First-principles data

rutile TiO₂ with 2 Ti replaced by Ce in a supercell of 8 formula units, one special quasirandom structure, relaxed to zero stress, P1, a ≤ b in the ideal rutile setting | PBEsol on r2SCAN+rVV10 geometries (remark: not checked against measurements; the rutile cell is partly reconstructed) | mean Z*aa(O): -2.81 e | ⟨Z*bb⟩ of O: -2.81 e | mean O Born charge Z* parallel to the c axis: -3.45 e